Ag2 O5 Se2 Sr3 Y2 (space group No. 139) by PBEsol → hole mass (harmonic mean over directions) 0.702 m_e, shear modulus (Hill average) 29.85 GPa, Young's modulus (Hill average) 79.93 GPa, elastic constant C11 126.0 GPa, elastic constant C12 93.94 GPa
Ag1 As1 Cu2 Te4 (space group No. 121) by MS-B86bl (remark: doubtful: it includes the strain energy of another functional's geometry) → formation energy 0.0 eV per atom
potassium trifluorostannate(II) (space group No. 11) by LDA (remark: doubtful) → mean electron effective mass 0.78 electron masses
intermetallic TiPt2 (space group No. 63) by EAM (force field) → lowest optical phonon at the zone centre (negative if imaginary) 58.52 cm⁻¹
Cs2KAlCl6 (space group Fm-3m) by r2SCAN → static dielectric constant 7
Mg1 S3 Se3 Zn5 (space group No. 156), biaxial ε∥ = +2.4%, (0001) plane by HSE06 → computed band gap 2.7 eV
rock-salt ScS (space group Fm-3m), -0.75% uniaxial strain along [001] by HSE06 → lowest optical phonon at the zone centre (negative if imaginary) 325.6 cm⁻¹
Ta3Au2 (space group I4/mmm) by PET-OMAD-S (machine-learned potential) → volume 17 Å³ per atom
Cl5 K2 S1 Ta1 (space group No. 107) by r2SCAN → computed smallest direct gap 2.522 eV
zinc gallium aluminum oxide Zn3GaAlO6 (space group No. 160) by BEEF-vdW → formation energy -1.9 eV per atom
silver indium antimonide AgInSb2 (space group No. 25) by optB88-vdW → computed band gap 0.0 eV
B1 In1 Sb2 (space group No. 115), -1.6% [001] uniaxial strain by r2SCAN → density of states within about 0.2 eV of the Fermi level 0.073 states/eV per atom, energy relative to the unstrained cell 1.776 meV/atom, uniaxial stress, positive in tension -1.369 GPa